DFT results

- trimethylsilylated α-cristobalite SiO2(101) with 2.4 OSiMe3 and 2.4 OH per nm², etch step (*O)Si(CH3)3 + COF2(g) → (*O)SiF(CH3)2 + CH3(COF)(g) (COF2 replacing CH3), cell area 1.63 nm²: rev-vdW-DF2//r2SCAN+rVV10 (remark: not checked against measurements) binding energy of the reactant on the surface before reaction (negative if bound) -0.26 eV, reaction energy from the separated reactants to the separated products -1.89 eV, reaction energy from the separated reactants to the separated products, at the best site found -2.23 eV, energy of the adsorbed products relative to the separated reactants, before desorption -2.46 eV
- Si(001) 2x1 (rest of the surface covered with Cl), reaction BCl3(g) → BCl2* + Cl* (dissociative adsorption) at the two atoms of one dimer (bare Si and bare Si), simulation cell of area 2.36 nm²: HSE06-D3(BJ)//r2SCAN+rVV10 (remark: not checked against measurements) reactant Ead (negative for exothermic adsorption) -0.41 eV, product energy relative to the isolated reactants -2.35 eV